α-quartz SiO2 [P3221], Au on Si's site, in its lowest form at each charge; DD-r2SCAN (remark: the supercell may bias an open shell's anisotropy; depends on the cell's size; not checked against measurements); strain derivative of the formation energy in charge state 0 under tensile biaxial strain in the (001) plane: -82 meV/%; dE_f/dε for uniaxial stress ∥ [100] (ε > 0 in tension, q = 0, min. over orientations): -65 meV/%; highest slope of formation energy vs. tensile strain among defect orientations, uniaxial stress along [100], charge 0: 18 meV/%
hexagonal GeO2, nitrogen–phosphorus complex (N_O–P_Ge), ground-state structure at each charge state q; HSE06 (remark: the pair may not be bound; the supercell may bias an open shell's anisotropy; not checked against measurements); rate of change of the formation energy with equibiaxial tensile strain in (001), charge +1, Fermi level at the top of the valence band: 37 meV/%; minimum ∂E_form/∂ε over orientations, uniaxial tension along [100] with lateral relaxation, charge state +1, Fermi level at Ev: 3 meV/%; upper limit over orientations of the formation energy vs. tensile strain slope, uniaxial stress along [100], charge +1, Fermi energy at the valence band edge: 28 meV/%